Computed values

When P43212 ZnP2(001) on R-3m Sb2Te3(0001) is calculated with r2SCAN+rVV10 with HSE06 band edges, the valence band offset of ZnP2 with respect to Sb2Te3 is -0.427 eV and the conduction band offset of ZnP2 with respect to Sb2Te3 is 1.49 eV. When the hexagonal GdInO3 (10-10)/cubic BP (100) heterojunction is calculated with r2SCAN+rVV10 with HSE06 band edges (remark: 4f levels left out), the valence band offset of GdInO3 with respect to BP is -2.61 eV and the conduction band offset of GdInO3 with respect to BP is -1.02 eV. When the hexagonal CuAlO2 (11-20)/rhombohedral MnTiO3 (01-12) heterojunction is calculated with r2SCAN+rVV10 with HSE06 band edges, the valence band offset of CuAlO2 with respect to MnTiO3 is 0.431 eV and the conduction band offset of CuAlO2 with respect to MnTiO3 is 0.578 eV. When Fm-3m Li2S(110) on Fd-3m ZnAl2S4(110), fit 2 is calculated with r2SCAN+rVV10 with HSE06 band edges, the valence band offset of Li2S with respect to ZnAl2S4 is 0.624 eV and the conduction band offset of Li2S with respect to ZnAl2S4 is 1.54 eV.